Within r²SCAN, MnRhCoAl [P-43m] is found to have a magnetization M of 1.2 μB per atom.
Within r²SCAN, orthorhombic Li$_{3}$ClI$_{2}$ [No. 44] is found to have a harmonic mean of the directional hole effective masses of 1.109 m_e.